Calculations on the gas-phase reaction Al(C2H5)2(hfac) → AlH(C2H5)(hfac) + C2H4 (hfac: hexafluoroacetylacetonate) with r²SCAN-D4//PBE0-D3(BJ) (remark: not checked against measurements) yield an enthalpy of reaction at 298 K of 131.4 kJ mol⁻¹. Calculations on the gas-phase reaction Ti(N(CH3)2)4 + SiH(NH2)3 → TiH(N(CH3)2)3 + Si(NH2)3(N(CH3)2) (second reactant: a molecular model of a hydride on nitride; surface modeled: silicon nitride) with r²SCAN-D4//ωB97X-D3(BJ) (remark: not checked against measurements) yield a ΔH_rxn at 298 K of 31.4 kJ mol⁻¹. Calculations on the gas-phase insertion SiH(N(CH3)2)3 + SiH2 → CH3N(CH3)Si(N(CH3)2)(SiH3)N(CH3)CH3 with ωB97M-V//ωB97X-D3(BJ) yield a ΔH_rxn at 298 K of -211.3 kJ mol⁻¹, a free enthalpy of reaction Δ_rG at 100 °C and 1 bar of -156.3 kJ mol⁻¹, a free enthalpy of reaction Δ_rG at 200 °C and 1 bar of -141.3 kJ mol⁻¹, a free enthalpy of reaction Δ_rG at 300 °C and 1 bar of -126.4 kJ mol⁻¹ and a free enthalpy of reaction Δ_rG at 400 °C and 1 bar of -111.6 kJ mol⁻¹. With ωB97M-V//PBE0-D3(BJ), we obtain for the gas-phase reaction Mo(NtBu)2(NMe2)2 + SiH4 → Mo(NtBu)2H(NMe2) + SiH3(NMe2) (remark: not checked against measurements) an enthalpy of reaction at 298 K of 5.1 kJ mol⁻¹, a Gibbs free energy change of the reaction at 298 K and 1 bar of -6 kJ mol⁻¹, a Gibbs free energy change of the reaction at 500 K and 1 bar of -15 kJ mol⁻¹ and a Gibbs free energy change of the reaction at 700 K and 1 bar of -25 kJ mol⁻¹. Calculations on the gas-phase reaction dmbd → CH3C(CH2)CCH2 + CH3 (dmbd: 2,3-dimethylbutadiene) with ωB97M-V//PBE0-D3(BJ) in PySCF yield an enthalpy of reaction at 298 K of 382.4 kJ mol⁻¹. Calculations on the gas-phase reaction [CH3][N]1[SiH]2[N]([CH3])[C]12[CH3] → [CH3][N]1[Si]2[N]([CH3])[C]12[CH3] + H with CCSD(T)//PBE0-D3(BJ) (remark: not checked against measurements) yield an enthalpy of reaction at 298 K of 304.9 kJ mol⁻¹. Calculations on the gas-phase reaction Si(CH3)3(N(C(CH3)(NCH(CH3)2))(CH(CH3)2)) → Si(CH3)3(N(C(CH3)(N))(CH(CH3)2)) + CH3CHCH3 with r²SCAN+rVV10//PBE0-D3(BJ) (remark: not checked against measurements) yield an enthalpy of reaction at 298 K of 280.1 kJ mol⁻¹. With PBE0-D3(BJ)//ωB97X-D3(BJ), we obtain for the gas-phase reaction HF + Si(OH)(OSiH3)3 → H2O + SiF(OSiH3)3 (second reactant: a molecular model of a lone silanol; surface modeled: silica) (remark: not checked against measurements) a ΔH_rxn at 298 K of -38.1 kJ mol⁻¹. Calculations on the gas-phase reaction CH3CH(CH3)NCHCHNH → CH3CHCH3 + NHCHCHN with PBE0-D3(BJ) (remark: not checked against measurements) yield an enthalpy of reaction at 298 K of 309.7 kJ mol⁻¹ and an entropy change of the reaction at 298 K and 1 bar of 203 J/(mol K). Calculations on the gas-phase reaction Mo((CH3)3CN)2(N(CH3)2)2 → Mo(CH3C(CH3)N)((CH3)3CN)(N(CH3)2)2 + CH3 with ωB97M-V//PBE0-D3(BJ) (remark: not checked against measurements) yield an enthalpy of reaction at 298 K of 258.2 kJ mol⁻¹. With CCSD(T)//ωB97X-D3(BJ), we obtain for the homogeneous gas-phase protolytic reaction between SiBr₄ and CH₃OH producing SiBr₃OCH₃ and HBr a ΔH_rxn at 298 K of -38.7 kJ mol⁻¹. Calculations on the metathesis reaction Rh(CH₂CHCH₂)₃ + BH₃ → RhH(CH₂CHCH₂)₂ + BH₂CH₂CHCH₂ in the gas phase with ωB97M-V//ωB97X-D3(BJ) (remark: not checked against measurements) yield a ΔH_rxn at 298 K of 3.9 kJ mol⁻¹, a free enthalpy of reaction Δ_rG at 100 °C and 1 bar of -14.2 kJ mol⁻¹, a free enthalpy of reaction Δ_rG at 200 °C and 1 bar of -18.9 kJ mol⁻¹, a free enthalpy of reaction Δ_rG at 300 °C and 1 bar of -23.4 kJ mol⁻¹ and a free enthalpy of reaction Δ_rG at 400 °C and 1 bar of -27.9 kJ mol⁻¹. Calculations on the gas-phase abstraction SiHCl3 + Cl → SiCl3 + HCl with PBE0-D3(BJ)//ωB97X-D3(BJ) yield a ΔH_rxn at 298 K of -57.9 kJ mol⁻¹. Calculations on the gas-phase ligand exchange Mo(CH2CHCH2)Cp(CO)2 + Al(CH3)3 → Mo(CH2CHCH2)(CH3)(CO)2 + Al(CH3)2Cp with r²SCAN-D4//ωB97X-D3(BJ) (remark: not checked against measurements) yield a ΔH_rxn at 298 K of 200.6 kJ mol⁻¹. Calculations on the gas-phase oxidative addition Ru(dmbd)(CO)2 + CH3OH → RuH(CH3O)(dmbd)(CO)2 (dmbd: 2,3-dimethylbutadiene) with ωB97M-V//ωB97X-D3(BJ) (remark: this method missed its lab check on transition metals' reaction enthalpies; a species has a lower, rearranged form; the path may end in a higher isomer of the product) yield a ΔH_rxn at 298 K of 5.2 kJ mol⁻¹, a free enthalpy of reaction Δ_rG at 100 °C and 1 bar of 71.0 kJ mol⁻¹, a free enthalpy of reaction Δ_rG at 200 °C and 1 bar of 88.7 kJ mol⁻¹, a free enthalpy of reaction Δ_rG at 300 °C and 1 bar of 106.2 kJ mol⁻¹ and a free enthalpy of reaction Δ_rG at 400 °C and 1 bar of 123.4 kJ mol⁻¹. Calculations on the metathesis reaction WOCl₄ + Al(C₂H₅)₃ → WO(C₂H₅)Cl₃ + Al(C₂H₅)₂Cl in the gas phase with ωB97M-V//ωB97X-D3(BJ) (remark: not checked against measurements) yield a ΔH_rxn at 298 K of -92.3 kJ mol⁻¹, a free enthalpy of reaction Δ_rG at 100 °C and 1 bar of -95.0 kJ mol⁻¹, a free enthalpy of reaction Δ_rG at 200 °C and 1 bar of -96.0 kJ mol⁻¹, a free enthalpy of reaction Δ_rG at 300 °C and 1 bar of -97.1 kJ mol⁻¹ and a free enthalpy of reaction Δ_rG at 400 °C and 1 bar of -98.3 kJ mol⁻¹.